crystal	case	theory	remark	C_Q(¹¹⁵In) [MHz]
underdense amorphous InGaZnO4 of density 4.75 g/cm³	In atom (bonded to 5 O at 2.07 to 2.30 Å), undefected host, quenched structure no. 5	HSE06 on r2SCAN geometries	such values missed their lab check, which had only other elements; a learned potential made the glass	-223